Simulation summary

MACE-MPA-0+D3(BJ) (machine-learned potential) predicts that a neutral Te-on-I antisite (Te$_\text{I}$) in ScTeI (space group P3m1) (27-atom cell, from the pure elements) has an energy of formation of 1.39 eV.

DFT (PBEsol) gives the (100) surface plane of ScRhCuSi$_{2}$ (scandium rhodium copper silicide) (space group I$\bar{4}$m2) (7.7 Å film) an E$_{surf}$ of 1.91 J/m^2.